Simulation summary

With TASK, we obtain for an O vacancy near the interface of amorphous Al2O3 on amorphous SiO2 (1.7 Å into the amorphous SiO2 from interface 1, at a site bonded to 2 Si) (remark: one site in one model; a metastable level in HSE06; not converged with the cell's size; the same calculation in HSE06 missed its lab check) an E_t − E_v (+2/+1), a-Al₂O₃ of 2.36 eV.